{"compound": "O2/Ni(111)", "method": "r²SCAN+rVV10//rev-vdW-DF2", "remark": "the same calculation in rev-vdW-DF2 missed its lab check on binding energies", "harmonic ΔG_ads at 200 °C, 10 Pa [eV]": -0.62, "harmonic ΔG_ads at 300 °C, 10 Pa [eV]": -0.38, "harmonic ΔG_ads at 400 °C, 10 Pa [eV]": -0.13}
{"compound": "Al(acac)I2 adsorbed on Al/Rh-terminated RhAl(110)", "system": "acac: acetylacetonate", "method": "rev-vdW-DF2", "remark": "this method missed its lab check on binding energies; an adsorbate has partly split; some starts fell apart, so it may be short-lived", "harmonic ΔG_ads at 200 °C, 10 Pa [eV]": -1.67, "harmonic ΔG_ads at 300 °C, 10 Pa [eV]": -1.39, "harmonic ΔG_ads at 400 °C, 10 Pa [eV]": -1.11}
{"compound": "MoO2F2/Mo(111)", "method": "optB88-vdW//rev-vdW-DF2", "remark": "the same calculation in rev-vdW-DF2 missed its lab check on binding energies", "harmonic ΔG_ads at 200 °C, 10 Pa [eV]": -4.02, "harmonic ΔG_ads at 300 °C, 10 Pa [eV]": -3.73, "harmonic ΔG_ads at 400 °C, 10 Pa [eV]": -3.44}
{"compound": "Ti(N(CH3)2)2Cl2 adsorbed on Al-terminated γ-TiAl(110)", "method": "rev-vdW-DF2", "remark": "this method missed its lab check on binding energies", "harmonic ΔG_ads at 200 °C, 10 Pa [eV]": -0.54, "harmonic ΔG_ads at 300 °C, 10 Pa [eV]": -0.18, "harmonic ΔG_ads at 400 °C, 10 Pa [eV]": 0.18}
{"compound": "BF3 adsorbed on Ir(111)", "method": "r²SCAN+rVV10//rev-vdW-DF2", "remark": "the same calculation in rev-vdW-DF2 missed its lab check on binding energies", "harmonic ΔG_ads at 200 °C, 10 Pa [eV]": 0.71, "harmonic ΔG_ads at 300 °C, 10 Pa [eV]": 0.91, "harmonic ΔG_ads at 400 °C, 10 Pa [eV]": 1.11}
{"compound": "CH2CHCHO adsorbed on Ru(0001)", "method": "RPBE//rev-vdW-DF2", "remark": "the same calculation in rev-vdW-DF2 missed its lab check on binding energies", "harmonic ΔG_ads at 200 °C, 10 Pa [eV]": 0.29, "harmonic ΔG_ads at 300 °C, 10 Pa [eV]": 0.58, "harmonic ΔG_ads at 400 °C, 10 Pa [eV]": 0.86}
{"compound": "SiH2Cl2 adsorbate on a Ni/Si-terminated NiSi(010) slab (bulk axes b < a < c)", "method": "optB88-vdW//rev-vdW-DF2", "remark": "the same calculation in rev-vdW-DF2 missed its lab check on binding energies", "harmonic ΔG_ads at 200 °C, 10 Pa [eV]": 0.38, "harmonic ΔG_ads at 300 °C, 10 Pa [eV]": 0.64, "harmonic ΔG_ads at 400 °C, 10 Pa [eV]": 0.89}
{"compound": "Al(N(CH3)2)2Br adsorbed on Al-terminated Al3Ta(110)", "method": "rev-vdW-DF2", "remark": "this method missed its lab check on binding energies", "harmonic ΔG_ads at 200 °C, 10 Pa [eV]": -1.55, "harmonic ΔG_ads at 300 °C, 10 Pa [eV]": -1.23, "harmonic ΔG_ads at 400 °C, 10 Pa [eV]": -0.91}
{"compound": "PF3/Pt(111)", "method": "RPBE//rev-vdW-DF2", "remark": "the same calculation in rev-vdW-DF2 missed its lab check on binding energies", "harmonic ΔG_ads at 200 °C, 10 Pa [eV]": 0.21, "harmonic ΔG_ads at 300 °C, 10 Pa [eV]": 0.46, "harmonic ΔG_ads at 400 °C, 10 Pa [eV]": 0.71}
{"compound": "Rh(Me-amd)(CO)2 adsorbed on Si-terminated MnP-type RhSi(011) (axes b < a < c)", "system": "Me-amd: N,N'-dimethylacetamidinate", "method": "rev-vdW-DF2", "remark": "this method missed its lab check on binding energies; some starts fell apart, so it may be short-lived", "harmonic ΔG_ads at 200 °C, 10 Pa [eV]": -2.01, "harmonic ΔG_ads at 300 °C, 10 Pa [eV]": -1.69, "harmonic ΔG_ads at 400 °C, 10 Pa [eV]": -1.37}
{"compound": "adsorbed AlH2Cl on Al-terminated RuAl(100)", "method": "rev-vdW-DF2", "remark": "this method missed its lab check on binding energies", "harmonic ΔG_ads at 200 °C, 10 Pa [eV]": -1.09, "harmonic ΔG_ads at 300 °C, 10 Pa [eV]": -0.82, "harmonic ΔG_ads at 400 °C, 10 Pa [eV]": -0.56}
{"compound": "CH2NH adsorbed on the Co/Si termination of CoSi2(110)", "method": "r²SCAN+rVV10//rev-vdW-DF2", "remark": "the same calculation in rev-vdW-DF2 missed its lab check on binding energies", "harmonic ΔG_ads at 200 °C, 10 Pa [eV]": -0.85, "harmonic ΔG_ads at 300 °C, 10 Pa [eV]": -0.59, "harmonic ΔG_ads at 400 °C, 10 Pa [eV]": -0.33}
{"compound": "SiBr2I2 on the Si-terminated C49-TiSi2(021) surface (a < c < b)", "method": "rev-vdW-DF2", "remark": "this method missed its lab check on binding energies; some starts fell apart, so it may be short-lived", "harmonic ΔG_ads at 200 °C, 10 Pa [eV]": 0.81, "harmonic ΔG_ads at 300 °C, 10 Pa [eV]": 1.08, "harmonic ΔG_ads at 400 °C, 10 Pa [eV]": 1.35}
{"compound": "SiH3I adsorbed on Co/Si-terminated CoSi(100)", "method": "rev-vdW-DF2", "remark": "this method missed its lab check on binding energies; some starts fell apart, so it may be short-lived", "harmonic ΔG_ads at 200 °C, 10 Pa [eV]": -0.77, "harmonic ΔG_ads at 300 °C, 10 Pa [eV]": -0.51, "harmonic ΔG_ads at 400 °C, 10 Pa [eV]": -0.26}
{"compound": "H2 on the Sc/Si-terminated ScSi(010) surface (c < a < b setting)", "method": "r²SCAN+rVV10//rev-vdW-DF2", "remark": "the same calculation in rev-vdW-DF2 missed its lab check on binding energies", "harmonic ΔG_ads at 200 °C, 10 Pa [eV]": 0.65, "harmonic ΔG_ads at 300 °C, 10 Pa [eV]": 0.82, "harmonic ΔG_ads at 400 °C, 10 Pa [eV]": 0.99}
{"compound": "adsorbed SiCl3N(CH3)2 on Si-terminated Mo3Si(110)", "method": "rev-vdW-DF2", "remark": "this method missed its lab check on binding energies; an adsorbed state has a lower form, perhaps behind a barrier", "harmonic ΔG_ads at 200 °C, 10 Pa [eV]": 0.56, "harmonic ΔG_ads at 300 °C, 10 Pa [eV]": 0.83, "harmonic ΔG_ads at 400 °C, 10 Pa [eV]": 1.10}
{"compound": "Co(CO)4 adsorbed on the Al/Co termination of CoAl(110)", "method": "r²SCAN+rVV10//rev-vdW-DF2", "remark": "the same calculation in rev-vdW-DF2 missed its lab check on binding energies; some starts fell apart, so it may be short-lived; the slab's lower magnetic state isn't used", "harmonic ΔG_ads at 200 °C, 10 Pa [eV]": -2.61, "harmonic ΔG_ads at 300 °C, 10 Pa [eV]": -2.32, "harmonic ΔG_ads at 400 °C, 10 Pa [eV]": -2.02}
{"compound": "MoOCl4(ads) on hex. MoSi2(10-11) (Si-term.)", "method": "RPBE//rev-vdW-DF2", "remark": "the same calculation in rev-vdW-DF2 missed its lab check on binding energies", "harmonic ΔG_ads at 200 °C, 10 Pa [eV]": 0.06, "harmonic ΔG_ads at 300 °C, 10 Pa [eV]": 0.35, "harmonic ΔG_ads at 400 °C, 10 Pa [eV]": 0.63}
{"compound": "ScCp2Cl adsorbed on Al/Sc-terminated Al3Sc(111)", "method": "rev-vdW-DF2", "remark": "this method missed its lab check on binding energies", "harmonic ΔG_ads at 200 °C, 10 Pa [eV]": -0.03, "harmonic ΔG_ads at 300 °C, 10 Pa [eV]": 0.25, "harmonic ΔG_ads at 400 °C, 10 Pa [eV]": 0.52}
{"compound": "Hdmap adsorbed on Al-terminated θ-CuAl2(001)", "system": "Hdmap: 1-dimethylamino-2-propanol", "method": "optB88-vdW//rev-vdW-DF2", "remark": "the same calculation in rev-vdW-DF2 missed its lab check on binding energies", "harmonic ΔG_ads at 200 °C, 10 Pa [eV]": 0.11, "harmonic ΔG_ads at 300 °C, 10 Pa [eV]": 0.41, "harmonic ΔG_ads at 400 °C, 10 Pa [eV]": 0.70}
{"compound": "CH3NH2 on Si-terminated TiSi(210) (b < c < a setting)", "method": "r²SCAN+rVV10//rev-vdW-DF2", "remark": "the same calculation in rev-vdW-DF2 missed its lab check on binding energies", "harmonic ΔG_ads at 200 °C, 10 Pa [eV]": -0.23, "harmonic ΔG_ads at 300 °C, 10 Pa [eV]": 0.02, "harmonic ΔG_ads at 400 °C, 10 Pa [eV]": 0.25}
{"compound": "H2 adsorbed on Al/Ni-terminated NiAl(110)", "method": "optB88-vdW//rev-vdW-DF2", "remark": "the same calculation in rev-vdW-DF2 missed its lab check on binding energies", "harmonic ΔG_ads at 200 °C, 10 Pa [eV]": 0.65, "harmonic ΔG_ads at 300 °C, 10 Pa [eV]": 0.78, "harmonic ΔG_ads at 400 °C, 10 Pa [eV]": 0.91}
{"compound": "CH3NH2 adsorbed on Si-terminated HfSi(210) (axes b < c < a)", "method": "RPBE//rev-vdW-DF2", "remark": "the same calculation in rev-vdW-DF2 missed its lab check on binding energies", "harmonic ΔG_ads at 200 °C, 10 Pa [eV]": 0.33, "harmonic ΔG_ads at 300 °C, 10 Pa [eV]": 0.57, "harmonic ΔG_ads at 400 °C, 10 Pa [eV]": 0.81}
{"compound": "SiF4/W(110)", "method": "optB88-vdW//rev-vdW-DF2", "remark": "the same calculation in rev-vdW-DF2 missed its lab check on binding energies", "harmonic ΔG_ads at 200 °C, 10 Pa [eV]": 0.77, "harmonic ΔG_ads at 300 °C, 10 Pa [eV]": 0.98, "harmonic ΔG_ads at 400 °C, 10 Pa [eV]": 1.19}
{"compound": "C2H2 adsorbed at the (011) face of IrSi with Si termination (axis convention b < a < c)", "method": "r²SCAN+rVV10//rev-vdW-DF2", "remark": "the same calculation in rev-vdW-DF2 missed its lab check on binding energies", "harmonic ΔG_ads at 200 °C, 10 Pa [eV]": -1.28, "harmonic ΔG_ads at 300 °C, 10 Pa [eV]": -1.01, "harmonic ΔG_ads at 400 °C, 10 Pa [eV]": -0.75}
{"compound": "SiH3N(CH3)2 adsorbed on Si-terminated ZrSi2(021) (axes c < a < b)", "method": "optB88-vdW//rev-vdW-DF2", "remark": "the same calculation in rev-vdW-DF2 missed its lab check on binding energies", "harmonic ΔG_ads at 200 °C, 10 Pa [eV]": 0.41, "harmonic ΔG_ads at 300 °C, 10 Pa [eV]": 0.71, "harmonic ΔG_ads at 400 °C, 10 Pa [eV]": 1.01}
{"compound": "CHCOH adsorbed on Co(0001)", "method": "optB88-vdW//rev-vdW-DF2", "remark": "the same calculation in rev-vdW-DF2 missed its lab check on binding energies", "harmonic ΔG_ads at 200 °C, 10 Pa [eV]": -1.81, "harmonic ΔG_ads at 300 °C, 10 Pa [eV]": -1.54, "harmonic ΔG_ads at 400 °C, 10 Pa [eV]": -1.26}
{"compound": "surface-bound Al(CH3CH(CH2)CH3)Br2 on Al3Ti (110), Al-terminated", "method": "rev-vdW-DF2", "remark": "this method missed its lab check on binding energies", "harmonic ΔG_ads at 200 °C, 10 Pa [eV]": -0.60, "harmonic ΔG_ads at 300 °C, 10 Pa [eV]": -0.32, "harmonic ΔG_ads at 400 °C, 10 Pa [eV]": -0.04}